DFT results

* SiHCl$_{3}$* dissociation to SiHCl$_{2}$* + Cl* at the (100) surface of rhodium: r2SCAN+rVV10//rev-vdW-DF2 (remark: not checked against measurements) surface reaction energy ΔE, each adsorbate in its own cell -2.35 eV
* beta-Ga2O3 (space group C2/m), Cd on Ga's site, octahedral Ga site, charge -1, no free-carrier scattering, 1e20 defects/cm³: HSE06 (partly with r2SCAN force constants) + T-matrix and Boltzmann transport (remark: the same calculation in r2SCAN missed its lab check on dopants that give free carriers; the defect's scattering is probably a little low) average phonon-defect relaxation rate 1/τ at 1.5 THz, force-constant change only 0.95 ns⁻¹, average phonon-defect relaxation rate 1/τ at 2 THz, force-constant change only 4.1 ns⁻¹, average phonon-defect relaxation rate 1/τ at 3 THz, force-constant change only 54 ns⁻¹, average phonon-defect relaxation rate 1/τ at 4 THz, force-constant change only 54 ns⁻¹, average phonon-defect relaxation rate 1/τ at 6 THz, force-constant change only 51 ns⁻¹
* O vacancy near the interface of ZrO$_{2}$/SiO$_{2}$ on the Si(001) substrate, 4.7 Å from the second SiO$_{2}$/ZrO$_{2}$ interface, numbered 3, into amorphous ZrO$_{2}$, 3 Zr bonded: DFT-HSE06 (remark: one site in one model; one charge is only metastable; the glass itself may hold the carrier; not converged with the cell's size; this method missed its lab check) defect level (0/-1) above E$_{V}$ of silicon 1.28 eV, (0/-1) charge transition level below the CBM of Si -0.16 eV, (0/-1) charge transition level above the VBM of amorphous ZrO$_{2}$ 4.50 eV, CTL (0/-1) depth below the a-ZrO$_{2}$ CBM 0.56 eV, (0/-1) charge transition level above the VBM of amorphous SiO$_{2}$ 5.13 eV, CTL (0/-1) depth below the a-SiO$_{2}$ CBM 2.34 eV
* a 2-atom Pd cluster on bare Si(100), with buckled dimers (p(2×2)), lowest form found, unreacted with the surface: r2SCAN+rVV10 (remark: this method missed its lab check; an atom lies within the surface) cohesive energy per atom of the adsorbed cluster, including its bonding to the surface, vs. free atoms (positive = bound) 4.34 eV